First-principles data

| Compound | Symmetry | Method | ΔEf [eV/atom] |
|---|---|---|---|
| VRbOCl4 | C2 | r2SCAN+rVV10 | -1.90 |
| Ga2Cu3Ni | C2/m | r2SCAN | -0.12 |
| PtSc2Y | Cmcm | r2SCAN | -0.75 |
| Zr4EuCa3O12 | Pm | r2SCAN | -3.58 |